DFT results

Crystal, Space group, Case, Method, Remark, Result, observed
hexagonal Cu₂InMg, #194, "silver substituting for copper, site fraction 1/12", PBEsol, -, substitution energy 0.0 eV, -
BeCdGeO4, I-4, "Pb substituting for Ge, 1 in 5", optPBE-vdW, -, calculated largest Eg near the Fermi energy 1.893 eV; calculated E_LUMO − E_HOMO 1.893 eV, -
monoclinic SSb₂W(110), #12, t_film = 9.4 Å, PBEsol, -, density of states within about 0.2 eV of the Fermi energy 0.470 states/eV per atom, -
wurtz-stannite Cu₂MgS₄Si, -, "molybdenum substituting for silicon, site fraction 1/4", PBEsol, -, calculated largest Eg near the Fermi energy 0.558 eV; calculated E_LUMO − E_HOMO 0.558 eV, "undoped Cu2MgS4Si (orthorhombic, Pmn21): band gap 3.2 eV"
PbMn2Cl6, P-31m, "(10-11) surface, 12.4 Å film", PBEsol, -, EA 4.2 eV, -
tetragonal CN₂NbTi₂, #139, -, HSE12, -, calculated energy band gap 0.0 eV, -
tetragonal Ta₂Si (ditantalum silicide), #140, -, r²SCAN+rVV10, -, density of states within about 0.4 eV of the Fermi energy 0.539 states/eV per atom, -
tetragonal Ag₆As₂Sr, #123, -, r2SCAN, -, density of states within about 0.4 eV of the Fermi energy 0.294 states/eV per atom, -
Sc2NiAl, P4/mmm, "(110) surface, 9.1 Å film", HSE06, -, calculated energy band gap 0.0 eV, -
monoclinic Al₂Ga₂InP₃Sb₂, #5, -, SevenNet-0+D3(BJ) (machine-learned potential), -, E_f -0.2 eV per atom, -
Hg3S2Se, Cc, -, SevenNet-l3i5 (machine-learned potential), -, frequency of the lowest Γ-point optical mode (negative values denote imaginary frequencies) 21.56 cm^-1, -
tetragonal La₂Pd₃Pt₉Sb₂, #139, -, PBEsol, -, E_f -0.5 eV per atom, -
orthorhombic IrMoRu₅W, #38, -, r2SCAN, -, a-axis lattice constant 4.338 angstrom; lattice parameter b 5.476 angstrom; cell parameter along the c axis 9.473 angstrom; ρ 14.42 g/cm³; mean nearest-neighbor separation 2.677 angstrom; mean interatomic distance between iridium and its 12 nearest neighbouring atoms 2.714 angstrom, -
In2Ga3As4Sb, Imm2, -, HSE06, -, a-axis lattice constant 4.194 angstrom; lattice parameter b 21.00 angstrom; cell parameter along the c axis 5.945 angstrom; ρ 5.455 g/cm³; mean nearest-neighbor separation 2.508 angstrom; mean interatomic distance between gallium and its 4 nearest neighbouring atoms 2.536 angstrom, -
monoclinic Co₂P₂O₇ (cobalt pyrophosphate), #12, "(110) surface, t_film = 10.0 Å", PBEsol, -, specific surface energy 0.3 J/m², -
Mg2Pt4Pd2B, I4/mmm, "(101) surface, 9.3 Å film", r2SCAN, -, calculated energy band gap 0.0 eV, -
tetragonal CaGePtSi₂, #107, -, WC, -, calculated energy band gap 0.0 eV, -
tetragonal Ge₂O₈ScTa, #119, "nitrogen substituting for oxygen (site 1 of 2), site fraction 1/32", PBEsol, -, net μ_spin per cell 1 Bohr magnetons; maximum local spin moment 0.575 Bohr magnetons, -
monoclinic As₃Ga₃In₂Sb₂, #8, "germanium substituting for arsenic (site 1 of 3), site fraction 1/9", GAM, doubtful, substitution energy 0.9 eV, -
MnNiSe3, R-3, "(10-11) surface, 10.1 Å film", PBEsol, -, density of states within about 0.2 eV of the Fermi energy 0.692 states/eV per atom; spin polarization near EF -0.27 %; maximum local spin moment 2.736 Bohr magnetons, -
Ti2Sn3S10, P-3m1, "neutral Ti-on-Sn antisite (site 2 of 2), 45-atom cell", r²SCAN+D3(BJ), -, average outward displacement of the defect's nearest neighbors -0.084 angstrom; maximum atomic displacement in the host lattice 0.085 angstrom, -
monoclinic NSSc₄, #12, -, HSE06, -, density of states within about 0.2 eV of the Fermi energy 0.418 states/eV per atom, -
trigonal Al₃Ga₄InN₈, #156, "neutral nitrogen-site vacancy (site 8 of 8), supercell size: 48 atoms", r2SCAN, -, average outward displacement of the defect's nearest neighbors 0.054 angstrom; maximum atomic displacement in the host lattice 0.139 angstrom, -
tetragonal Ag₃CaIn(100), #107, t_film = 10.3 Å, PBEsol, -, calculated energy band gap 0.0 eV, -
monoclinic Ag₂In₂Se₃Te, #5, -, PBEsol, -, V/N 29 A^3/atom, -
tetragonal Co₅Sb₅V₄, #82, "zirconium substituting for vanadium, site fraction 1/8", HSE06, -, substitution energy -0.3 eV, -
rutile GeO2, P42/mnm, "Mo substituting for Ge, 1 in 8", r²SCAN+D3(BJ), -, net μ_spin per cell 2 Bohr magnetons; maximum local spin moment 1.201 Bohr magnetons, -
cubic H₆K₂Mn, #225, "bismuth substituting for manganese, site fraction 1/4", PBEsol+SOC, -, maximum local spin moment 3.051 Bohr magnetons; maximum on-site orbital magnetic moment (absolute value) 0.002 Bohr magnetons, -
orthorhombic HfSc₁₄Ti, #38, -, rMS-RPBEl, -, density of states within about 0.4 eV of the Fermi energy 1.571 states/eV per atom, -
triclinic C₃Cu₂S₃, #2, "palladium substituting for copper (site 3 of 3), site fraction 1/8", PBEsol, -, density of states within about 0.4 eV of the Fermi energy 0.265 states/eV per atom, -
tetragonal Pt₉Sc₂Zn, #123, "neutral platinum-site vacancy (site 4 of 4), supercell size: 24 atoms", HSE06, -, density of states within about 0.4 eV of the Fermi energy 0.520 states/eV per atom, -
C14 TaV₂(10-10), -, t_film = 4.4 Å, BEEF-vdW, -, density of states within about 0.2 eV of the Fermi energy 1.664 states/eV per atom, -